orthorhombic Ru5Si3 (space group Pbam, No. 55) by r²SCAN → incompressibility 268 GPa